Computed values

- amorphous Si₃N₄ surface with 4.3 NH₂ nm⁻² and 4.3 NH nm⁻², reaction Mo(CO)6 → MoC6O6(NH2)* (in which the surface's Si-N bond parts, with what it took from the surface in brackets) at a full inhibitor layer of 2,2,6,6-tetramethyl-3,5-heptanedione (enol) (bound by Hthd + NH2* → C11H19O2* + NH3; 1.7 per nm²), less one molecule per cell,, 1.16 nm² supercell: r2SCAN+rVV10 (remark: one patch of a glass that a learned potential made; the reference layer relaxed to a lower form; the slab has a lower form) Bader charge on the reacting Si atom in the transition state 3.13 e, Bader charge on the reacting N atom in the transition state -1.28 e, Bader charge on the reacting C atom in the transition state 0.92 e, Bader charge on the reacting O atom in the transition state -1.27 e
- In-Ga-Zn oxide (amorphous, 1:4:1 metal atomic ratio), 12 In atoms, quenched structure 1, no defects: DFT-r2SCAN (remark: such values missed their lab check, which had only other elements; a learned potential made the glass) mean absolute ¹¹⁵In quadrupolar coupling constant C_Q over all sites 221 MHz, mean abs(C_Q) of ¹¹⁵In (7 sites, In–O CN = 5) 226 MHz, mean abs(C_Q) of ¹¹⁵In (5 sites, In–O CN = 6) 214 MHz